Simulation summary

Si(100) 2×1 with each dimer OH-capped on one atom and H-capped on the other, the OH-capped atoms all on the same side of the row, etch step (*Si)2(*SiH)Si(OH) + HF(g) → (*Si)2SiF(OH) + *SiH2 (HF breaking the Si-Si dimer bond), 1.18 nm² cell
functional: transition-state theory on r2SCAN+rVV10
remark: this method missed its lab check on barriers; a higher saddle may lie on the way; a lower path may exist
base-10 logarithm of the forward rate per unoccupied site in s⁻¹, from the gas at 1 Torr, 250 °C: -6.8
base-10 logarithm of the forward rate per unoccupied site in s⁻¹, from the gas at 1 Torr, 600 °C: -2.8
lg(k/s⁻¹) at 25 °C, reactant already adsorbed: -15.4
lg(k/s⁻¹) at 250 °C, reactant already adsorbed: -3.1
lg(k/s⁻¹) at 600 °C, reactant already adsorbed: 3.5

α-cristobalite SiO2(101) with 4.9 single silanols per nm², reaction O-Si(nPr)Cl2* + H2O → O-SiCl2(OH)* + C3H8 (co-reactant's ligand exchange; following O-H* + Si(nPr)Cl3 → O-Si(nPr)Cl2* + HCl; the grafted Si is bonded to one O of the surface), 1.63 nm² cell
functional: transition-state theory on ωB97M-V//r2SCAN+rVV10 with a CCSD(T) cluster correction
remark: r2SCAN+rVV10 missed its lab check on barriers; a higher saddle may lie on the way
log10 of the rate in s⁻¹ per unoccupied site for gas-phase reactant at 1 Torr crossing the barrier at 100 °C: -22.7
log10 of the rate in s⁻¹ per unoccupied site for gas-phase reactant at 1 Torr crossing the barrier at 200 °C: -17.6
log10 of the rate in s⁻¹ per unoccupied site for gas-phase reactant at 1 Torr crossing the barrier at 300 °C: -14.3
log10 of the rate in s⁻¹ per unoccupied site for gas-phase reactant at 1 Torr crossing the barrier at 400 °C: -12.0
common logarithm of the rate constant in s⁻¹ for the adsorbed reactant to cross the barrier at 100 °C: -20.3
common logarithm of the rate constant in s⁻¹ for the adsorbed reactant to cross the barrier at 200 °C: -13.6